First-principles data

Task: estimate the r2SCAN+rVV10 result for the reaction Si-O + HCl → Si-Cl + H-O of one molecule with one Si-O bond in low-density amorphous SiO2 (product state for one 1.62 Å Si–O bond chosen for a low-energy transition state, attacked Si bonded to 4 O, leaving O bonded to 2 Si with a bond angle of 123°) (remark: the glass is a bond-switching model; the attacked bond doesn't fully break).
Answer: Si(attacked)–O(leaving) distance 1.85 Å, Si···Cl separation of the attacked centre and the guest molecule's Cl 2.18 Å, distance d(Cl–H) between the molecule's Cl and the H being transferred 2.20 Å and O(leaving)–H(transferred) distance 0.98 Å